Computed values

Within r²SCAN, hexagonal Mo2CSi [P-6m2] is found to have a resistivity times mean free path, ρλ (mean over directions) of 15.20 10⁻¹⁶ Ω m², a resistivity times mean free path, ρλ (in the basal plane) of 19.35 10⁻¹⁶ Ω m², a resistivity times mean free path, ρλ (along c) of 10.64 10⁻¹⁶ Ω m², a Poisson's ratio (Hill average) of 0.255, a longitudinal speed of sound in a polycrystal of 7.883 km/s and a transverse speed of sound in a polycrystal of 4.524 km/s.

Al3P2Sb [I-4m2] was studied in GGA-PBEsol (remark: doubtful), where its mean electron mass equals 0.32 m_e.